First-principles data

Q: What does DFT-LDA give for monoclinic LuYO3 in P2/m?
A: The reciprocal of the direction-averaged inverse hole effective mass is 0.888 m₀.

Task: estimate the vdW-DF3-opt1 result for cubic HfScZn2 in Fm-3m.
Answer: elastic stiffness constant C44 78.85 GPa, ν_H 0.305, longitudinal wave velocity of the polycrystalline aggregate 4.487 km/s, transverse elastic wave velocity in the polycrystal 2.378 km/s and Debye temperature from elastic constants 305.0 K

Q: What does MACE-MPA-0 (machine-learned potential) give for tetragonal PtAu2In in P4/mmm?
A: The elastic stiffness constant C44 is 27.03 GPa, the ν_H is 0.415, the longitudinal wave velocity of the polycrystalline aggregate is 3.266 km/s, the transverse elastic wave velocity in the polycrystal is 1.246 km/s and the Debye temperature from elastic constants is 160.8 K.

Task: estimate the DFT-LDA result for tetragonal Ca2LaGaN in P4/mmm.
Answer: density of electronic states g(E) within roughly 0.2 eV on either side of the Fermi level 0.998 states/eV per atom